DFT results

r2SCAN on HSE06 geometries gives manganese on the gallium site neighboring zinc on the gallium site (MnGa–ZnGa) in hexagonal GaN (charge +1, spin 1, about Cs symmetry, nucleus: Ga with 4 N at 1.90 to 2.04 Å, 3.22 Å from the atom with the most spin, mean of 2 alike) (remark: the isotropic part lacks core polarization; in a test radical the isotropic part was over 25% off the all-electron value) an isotropic hf interaction constant a of ⁶⁹Ga of 25.4 MHz and a ⁶⁹Ga anisotropic hyperfine parameter b (A∥ = a + 2b) of 2.01 MHz.
r2SCAN on HSE06 geometries gives aluminum on the gallium site neighboring beryllium on the gallium site (AlGa–BeGa) in beta-Ga2O3 (charge 0, spin 1/2, on the Ga site with 4 O at a mean 1.84 Å and the Ga site with 6 O at a mean 2.00 Å, about C1 symmetry, nucleus: Ga with 6 O at 1.92 to 2.08 Å, 2.08 Å from the atom with the most spin, the higher in isotropic coupling's size of 2 such) (remark: the isotropic part lacks core polarization; in a test radical the isotropic part was over 25% off the all-electron value) an isotropic hf interaction constant a of ⁶⁹Ga of -53.7 MHz and a ⁶⁹Ga anisotropic hyperfine parameter b (A∥ = a + 2b) of -1.18 MHz.